DFT results

- aqueous Si-N scission with H2F3⁻ as the etching species (Si(CH2SiH3)(OH)2-NHSiH3 cluster for SiCN), 1 M etchant, 3 more waters treated explicitly, associative channel: PBE0-D3(BJ)/SMD//B3LYP-D4 (remark: this method missed its lab check; the change with temperature is unreliable; ωB97M-V's Si-N barriers are far below those from measured etch rates) log10 of the Eyring rate per bond in s⁻¹ (80 °C, 1 mol/L of etchant) 2.3